DFT results

## Cu2O(100) with 5.6 bridging OH per nm² (a model of copper's native oxide), reaction [C2H3O2]* + MoCl5 → Cl* + [C2H3O2]MoCl4* at a full inhibitor layer of acetic acid (bound by AcOH + OH* → C2H3O2* + H2O; 5.6 per nm²), less one molecule per cell,, 1.43 nm² cell, gas at 10 Pa
transition-state theory on rev-vdW-DF2//r2SCAN+rVV10 results
remark: not checked against measurements; from a constrained structure, not a true saddle; in the adsorbed product the ligand only bridges to the surface; the constraint may raise the top; the product can fall back, so it assumes a further step that takes 1 s; with estimated vibrations
log10 of the site-normalized net reaction rate in s⁻¹ at 250 °C, with competing channels neglected: -4.1
log10 of the site-normalized net reaction rate in s⁻¹ at 400 °C, with competing channels neglected: -6.3
log10 of the site-normalized net reaction rate in s⁻¹ at 550 °C, with competing channels neglected: -7.6